Simulation summary

- gas-phase oxygen transfer Ir(C2H4)(acac) + N2O → IrO(C2H4)(acac) + N2, acac: acetylacetonate: ωB97X-D3(BJ) q_Hirshfeld(Ir) in the first reactant 0.18 e, d(N–O) of the reacting bond in the second reactant 1.18 angstrom, Mayer bond index for the N-O bond that reacts in the second reactant 1.74, Hirshfeld stockholder charge on the N atom where the second reactant reacts 0.22 e